Simulation summary

V_O defect in the interface region of a-La2O3 on a-SiO2, 0.5 Å deep in the a-La2O3 layer measured from interface 1, bonded to 2 La and 1 Si by HSE06 hybrid DFT (remark: one site in one model; not converged with the cell's size; this method missed its lab check) => (+1/0) charge transition level above the VBM of amorphous La2O3 2.14 eV, depth of the (+1/0) defect level below the conduction band edge of amorphous La2O3 2.58 eV, (+1/0) charge transition level above the VBM of amorphous SiO2 4.20 eV, depth of the (+1/0) defect level below the conduction band edge of amorphous SiO2 3.27 eV